First-principles data

## Sr5BiNi2O10 (I4/mmm)
DFT-r2SCAN results
magnetic polarization J: 0.047 T
P(EF): 100 %

## Sr2MgPtO6 (R-3)
DFT-r2SCAN results
magnetic polarization J: 0.19 T
P(EF): -94 %